{"compound": "rhombohedral AlGaO3 (aluminum gallium oxide)", "space_group": "R32, no. 155", "method": "revPBE", "effective mass of electrons [m_e]": 0.29}
{"compound": "monoclinic LiBiZrTiO6", "space_group": "Cm, no. 8", "method": "PBE", "effective mass of electrons [m_e]": 2.51}
{"compound": "orthorhombic AlB7N8", "space_group": "Fmm2, no. 42", "system": "at 0.5 GPa", "method": "r²SCAN+D3(BJ)", "remark": "doubtful", "effective mass of electrons [m_e]": 0.92}
{"compound": "rhombohedral AlIn2GaO6 (aluminum indium gallium oxide)", "space_group": "R3, no. 146", "method": "vdW-DF2", "effective mass of electrons [m_e]": 0.22}
{"compound": "InGe2SbS5", "system": "freestanding sheet", "method": "PBE", "effective mass of electrons [m_e]": 0.23}
{"compound": "rhombohedral Mg2CdZn5O8 (magnesium cadmium zinc oxide)", "space_group": "R3m, no. 160", "method": "PBE", "effective mass of electrons [m_e]": 0.19}
{"compound": "orthorhombic GeSnO4", "space_group": "Cmmm, no. 65", "method": "PBE", "effective mass of electrons [m_e]": 0.15}
{"compound": "wolframite-type MgWO4", "space_group": "P2/c, no. 13", "system": "+1.6% biaxial strain in the (100) plane, other dimensions held", "method": "AM05", "remark": "doubtful: the differences between the cells may be largely numerical noise or rounding", "effective mass of electrons [m_e]": 2.29}
{"compound": "wurtzite SnC", "system": "+1.5% biaxial strain in the (0001) plane, other dimensions held", "method": "PW91", "effective mass of electrons [m_e]": 0.06}
{"compound": "tetragonal HfTiO4 (hafnium titanium oxide)", "space_group": "I-4m2, no. 119", "system": "+2.25% shear strain between [110] and [001]", "method": "rSCAN", "remark": "doubtful: the cells may differ in a second way, such as a distortion that only some of them made, so their differences needn't come from the stated change", "effective mass of electrons [m_e]": 1.05}
{"compound": "monoclinic In2O3 (indium oxide)", "space_group": "C2/m, no. 12", "system": "-2% biaxial strain in the (100) plane", "method": "r²SCAN", "effective mass of electrons [m_e]": 0.19, "experimental value": "unstrained In2O3 (Ia-3): electron mass 0.3 m_e (density-of-states)"}
{"compound": "Mg2ZnO3", "space_group": "P-3m1", "system": "-1% biaxial strain in the (11-20) plane", "method": "SCAN", "effective mass of electrons [m_e]": 0.34}
{"compound": "Al4PAs3", "space_group": "Pmm2", "system": "+0.75% biaxial strain in the (001) plane", "method": "r²SCAN+D3(BJ)", "remark": "doubtful", "effective mass of electrons [m_e]": 0.30}
{"compound": "trigonal Al3As2Sb", "space_group": "P3m1, no. 156", "system": "+1% biaxial strain in the (0001) plane", "method": "PBEsol", "remark": "doubtful: the gap is so narrow that the bands may be inverted", "effective mass of electrons [m_e]": 0.19}
{"compound": "trigonal GaAlP2 (gallium aluminum phosphide)", "space_group": "P3m1, no. 156", "system": "+2.4% biaxial strain in the (11-20) plane, other dimensions held", "method": "PBE", "remark": "doubtful", "effective mass of electrons [m_e]": 0.13}
{"compound": "trigonal LaLuO3 (lanthanum lutetium oxide)", "space_group": "P3m1, no. 156", "method": "AM05", "remark": "doubtful", "effective mass of electrons [m_e]": 1.16}